compound & space group & theory & compression modulus [GPa] \\
\hline
CsAlC2S6 & R-3 & PBEsol & 29 \\